With a collision-limit estimate on ωB97M(2)//PBE0-D3(BJ), we obtain for the gas-phase reaction GeMe3Cl → GeMe2Cl + Me (remark: not checked against measurements) a log10 of an upper bound on the high-pressure rate constant in s⁻¹ (200 °C) of -18.9, a log10 of an upper bound on the high-pressure rate constant in s⁻¹ (300 °C) of -12.3 and a log10 of an upper bound on the high-pressure rate constant in s⁻¹ (400 °C) of -7.7.
Calculations on an O atom (of a hydroxyl; neighbours Zn at 1.98 Å (which has 4 O), Zn at 2.15 Å (5 O), In at 2.30 Å (5 O); H at 0.968 Å; 0.97 Å from the defect) at interstitial H (charge -1; as a hydroxyl; nearest metals Zn at 2.3 Å, Zn at 2.5 Å, In at 2.7 Å, In at 2.9 Å and In at 2.9 Å) in amorphous In-Zn oxide (In:Zn = 2:1) with HSE06 ΔSCF on r2SCAN geometries (remark: a learned potential made the glass; it may ionize in a larger cell; metals trap two of the electrons, and in HSE06 such forms are almost never as stable as charge +1; includes a lasting rearrangement of the glass; without the cell's charged background, about 0.2 eV higher per unit of positive charge) yield a core-level O 1s binding-energy shift (relative to its element's mean in the defect-free film) of 1.23 eV.
With r²SCAN, we obtain for an O atom (neighbours Ga at 1.92 Å (which has 4 O), Zn at 1.98 Å (3 O), In at 2.13 Å (5 O); 2.26 Å from the defect) at an O vacancy holding one H (charge 0; as H on metal; the missing O was bonded to 2 Ga and 2 Zn; nearest metals Zn at 1.4 Å, Ga at 1.9 Å, Ga at 2.3 Å, Zn at 2.6 Å and Zn at 3.0 Å) in a-In–Ga–Zn–O with cation ratio In:Ga:Zn = 1:1:4 (remark: not checked against measurements; a learned potential made the glass; this form is never the stable one in HSE06) an isotropic ¹⁷O hyperfine coupling of -14.6 MHz, a principal ¹⁷O hyperfine value (smallest in size) of -1.3 MHz, a principal ¹⁷O hyperfine value (middle in size) of -2.2 MHz and a principal ¹⁷O hyperfine value (largest in size) of -40.2 MHz.
With r²SCAN, we obtain for wurtzite-structure Al0.67Sc0.33N with 18.8% cation-site occupancy by silicon and 6.25% charge-compensating metal-site vacancies (unstressed, disorder represented by a single Al20Sc16Si9N48 quasirandom cell) (remark: not checked against measurements) a lattice constant a of 3.265 Å and a lattice constant c of 4.898 Å.